Crystal; Symmetry; Case; Theory; Remark; Mean electron mass [electron masses]; expt.
39R-SiC; R3m; +1.5% uniaxial strain along [0001]; GFN1-xTB (tight binding); -; 0.64; unstrained SiC (α, P63mc): electron mass 0.6 m_e (averaged effective mass)
HfSn3O8; #21; ε_biax = -2.25% in the (001) plane; DFT-PBEsol; -; 0.32; -
Zr3Ge3N8; #5; +1% equibiaxial strain in (100), other strain components zero; DFT-r2SCAN; -; 0.76; -
In2GaAlS6; P-6m2; at 1 GPa; DFT-PBE; -; 0.11; -
ordered In0.4Ga0.2Al0.4Sb; #8; -4.5% equibiaxial strain in (001), other strain components zero; rSCAN; -; 0.16; -
BeZnS2; #156; -; DFT-PBE; doubtful; 0.25; -
ordered Sn0.375Ge0.625S0.5Se0.5; -; isolated sheet; DFT (LDA); -; 0.16; -
kochkarite (PbBi4Te7); #164; +1.5% equibiaxial strain in (0001), other strain components zero; PBE+D3(BJ); doubtful: the gap is so narrow that the bands may be inverted; 0.11; PbBi4Te7 (P-3m1): electron mass 0.29 m_e (298 K, effective carrier mass, strongly degenerate n-type, plasma-edge reflectivity)
PbSi5C6; #156; -; GFN1-xTB (tight binding); -; 0.75; -
SeTiO4; #65; -; DFT-PBEsol; -; 0.35; -
W2MoTe2SSe3; -; sheet, +1.5% biaxial strain in its plane; PW91; -; 0.40; -
MgY2Te4; P-6m2; +1% biaxial strain in the (0001) plane; DFT-PBE; -; 1.07; -
TlAsF6; #148; at the lattice parameters of KAsF6; DFT-PBEsol; -; 1.08; -
GeSc4Te7; #164; -; DFT (LDA); -; 0.64; -
GaAl6P7; #8; -; WC; doubtful; 0.32; -
GaCl3; -; isolated sheet; DFT (LDA); -; 1.43; -
ScAlNb2O8; #21; +3.6% equibiaxial strain in (010), other strain components zero; DFT-PBEsol; doubtful; 0.51; -
Janus SnSSe; -; +1% equibiaxial strain in (0001), other strain components zero; DFT (LDA); -; 0.30; -
ordered Hf0.75Zr0.25S2; #164; at the lattice parameters of Hf3TiS8; rVV10; -; 0.62; -
TiNiSi; F-43m; -; DFT-PBE; -; 0.89; -
Sc5In2N7; R-3m; -; DFT (LDA); -; 0.48; -
BaSnZr2O6; #121; -; DFT-r2SCAN; doubtful; 0.54; -
BaCaTi2O6; Imm2; +2% biaxial strain in the (001) plane, other dimensions held; DFT-PBEsol; -; 1.56; -
H2ZrTeO6; #148; at 16 gigapascals; GLLB-SC; -; 1.10; -